Computed values

CH₃F surface species on NiSi(010) with Ni and Si in the outermost layer (axis lengths b < a < c) | rev-vdW-DF2 | adsorption-induced change in zero-point energy 0.02 eV | sum of net atomic Bader charges over the adsorbate -0.04 e | work function change upon adsorption at one adsorbate per 1.16 nm² -0.47 eV | maximum harmonic vibrational wavenumber of the adsorbate 3045 cm^-1
IrF₆* on Ir(211) | rev-vdW-DF2 (remark: some starts fell apart, so it may be short-lived) | adsorption-induced change in zero-point energy -0.01 eV | sum of net atomic Bader charges over the adsorbate -1.29 e | work function change upon adsorption at one adsorbate per 1.09 nm² 1.62 eV | maximum harmonic vibrational wavenumber of the adsorbate 642 cm^-1
SiH₂Br₂ on Si-terminated tetragonal WSi₂(112) | rev-vdW-DF2 | adsorption-induced change in zero-point energy 0.01 eV | sum of net atomic Bader charges over the adsorbate -0.01 e | work function change upon adsorption at one adsorbate per 1.24 nm² -0.20 eV | maximum harmonic vibrational wavenumber of the adsorbate 2204 cm^-1
H₂(ads) on hex. MoSi₂(10-11) (Si-term.) | rev-vdW-DF2 | adsorption-induced change in zero-point energy 0.03 eV | sum of net atomic Bader charges over the adsorbate -0.01 e | work function change upon adsorption at one adsorbate per 1.07 nm² -0.01 eV | maximum harmonic vibrational wavenumber of the adsorbate 4267 cm^-1
MoF5 adsorbed on Mo(110) | rev-vdW-DF2 (remark: some starts fell apart, so it may be short-lived) | adsorption-induced change in zero-point energy 0.01 eV | sum of net atomic Bader charges over the adsorbate -1.51 e | work function change upon adsorption at one adsorbate per 1.12 nm² 1.01 eV | maximum harmonic vibrational wavenumber of the adsorbate 597 cm^-1
SiCl₂* on Rh(211) | rev-vdW-DF2 (remark: some starts fell apart, so it may be short-lived) | adsorption-induced change in zero-point energy 0.03 eV | sum of net atomic Bader charges over the adsorbate 0.19 e | work function change upon adsorption at one adsorbate per 1.07 nm² 0.14 eV | maximum harmonic vibrational wavenumber of the adsorbate 359 cm^-1
cyclo-CH₂CH₂CH₂CH₂CH₂ adsorbed on Ru(10-15) | rev-vdW-DF2 | adsorption-induced change in zero-point energy -0.05 eV | sum of net atomic Bader charges over the adsorbate 0.01 e | work function change upon adsorption at one adsorbate per 1.35 nm² -0.62 eV | maximum harmonic vibrational wavenumber of the adsorbate 3000 cm^-1
SiCl₄ on the Co/Si-terminated (110) surface of CoSi₂ | rev-vdW-DF2 | adsorption-induced change in zero-point energy 0.02 eV | sum of net atomic Bader charges over the adsorbate -0.03 e | work function change upon adsorption at one adsorbate per 1.21 nm² -0.29 eV | maximum harmonic vibrational wavenumber of the adsorbate 594 cm^-1
NH3 adsorbed on Al/Ni-terminated NiAl(110) | rev-vdW-DF2 | adsorption-induced change in zero-point energy 0.1 eV | sum of net atomic Bader charges over the adsorbate -0.05 e | work function change upon adsorption at one adsorbate per 0.94 nm² -1.00 eV | maximum harmonic vibrational wavenumber of the adsorbate 3415 cm^-1
CH3NCH2 adsorbed on Si-terminated ZrSi2(021) (axes c < a < b) | rev-vdW-DF2 | adsorption-induced change in zero-point energy 0.07 eV | sum of net atomic Bader charges over the adsorbate -1.30 e | work function change upon adsorption at one adsorbate per 0.92 nm² -0.67 eV | maximum harmonic vibrational wavenumber of the adsorbate 2991 cm^-1
CH2NH adsorbed on Si/Ti-terminated C54-TiSi2(131) (axes a < b < c) | rev-vdW-DF2 | adsorption-induced change in zero-point energy 0.09 eV | sum of net atomic Bader charges over the adsorbate -1.36 e | work function change upon adsorption at one adsorbate per 1.11 nm² -0.40 eV | maximum harmonic vibrational wavenumber of the adsorbate 3343 cm^-1
adsorbed CO₂ on Si-terminated Mo₃Si(110) | rev-vdW-DF2 | adsorption-induced change in zero-point energy 0 eV | sum of net atomic Bader charges over the adsorbate -1.44 e | work function change upon adsorption at one adsorbate per 1.35 nm² 0.32 eV | maximum harmonic vibrational wavenumber of the adsorbate 1324 cm^-1
CuI on Al-terminated θ-CuAl₂(001) | rev-vdW-DF2 | adsorption-induced change in zero-point energy 0.02 eV | sum of net atomic Bader charges over the adsorbate -1.16 e | work function change upon adsorption at one adsorbate per 1.46 nm² 0.32 eV | maximum harmonic vibrational wavenumber of the adsorbate 211 cm^-1
Br* on Si-terminated TaSi₂(10-12) (* = surface-bound atom) | rev-vdW-DF2 | adsorption-induced change in zero-point energy 0.02 eV | sum of net atomic Bader charges over the adsorbate -0.57 e | work function change upon adsorption at one adsorbate per 1.53 nm² -0.11 eV | maximum harmonic vibrational wavenumber of the adsorbate 163 cm^-1